Simulation summary

crystal	symmetry	system	theory	remark	result	experimental value
In4PNAs2	Pm, monoclinic	-	DFT (PBE)	-	DOS within ~0.4 eV of EF 0.142 states/eV per atom	-
Rb4GeS4	P-43m, cubic	-	DFT (PBEsol)	-	average volume per atom 31.4 Å³ per atom	-
CrVMgO4	Imma, orthorhombic	Cr_V×, relative to the pure elements, supercell of 28 atoms	optB88-vdW	doubtful: it includes the strain energy of another functional's geometry	defect formation energy 0.88 eV	-
BiSb5Se3Te6	P1, triclinic	-	r²SCAN+rVV10	-	lattice parameter along the a axis 4.215 Å; lattice parameter b 11.17 Å; c 11.30 Å	-
alpha-quartz SiO2	P3121	(0001) surface, 10.9 Å film	HSE06@PBE	-	calculated band gap Eg 5.66 eV	bulk SiO2 (quartz, P3121): band gap 9.0 eV (approximate)
ordered Si0.5Ge0.5	Pmma, orthorhombic	(001) slab, H-capped slab of thickness 22.4 Å	vdW-DF2	-	valence band maximum below the vacuum level 4.92 eV	-
GaIn5As5Sb	P3m1, trigonal	V_Ga×, supercell of 48 atoms	WC	-	largest single-site spin moment (m_max) 0.125 Bohr magnetons	-
Ga2InN3	Cmc2_1, orthorhombic	(100) slab, 14.9 Å thick	DFT (PBEsol)	-	valence band maximum below the vacuum level 6.11 eV	-
ordered Ge0.75Si0.25O2	C2/m, monoclinic	V_Ge× (site 1 of 2), supercell of 48 atoms	r2SCAN meta-GGA	-	calculated width of the largest electronic gap close to EF 2.463 eV; calculated occupied-unoccupied gap 0.268 eV	-
fcc titanium	-	(110) slab, 8.6 Å thick	PW91	doubtful: it includes the strain energy of another functional's geometry	E_surf 1.82 J/m2	Ti (phase not stated): mean surface energy 1.69 J/m² (solid-vapor, at the melting point)
TiTaAl4	Amm2	(010) surface, 5.8 Å film	DFT-LDA	-	calculated band gap Eg 0.00 eV	-
Al2B2N3P	Cm	-	DFT (PBEsol)	-	calculated band gap Eg 0.00 eV	-
VTaP2	Imm2, orthorhombic	(010) slab, 9.9 Å thick	r2SCAN meta-GGA	-	DOS within ~0.2 eV of EF 0.540 states/eV per atom	-
thortveitite-type cadmium pyrovanadate	-	(110) slab, 10.9 Å thick	DFT (PBE)	-	valence band maximum below the vacuum level 7.19 eV	-
D022 tantalum trialuminide	I4/mmm, tetragonal	(100) slab, 3.8 Å thick	r2SCAN meta-GGA	doubtful	DOS within ~0.2 eV of EF 0.853 states/eV per atom	-
ordered Na0.75Li0.25H	Pm-3m, cubic	-	DFT (PBEsol)	-	S-wave velocity of the polycrystalline material 4.201 km/s; Debye temperature (elastic) 593.1 K	-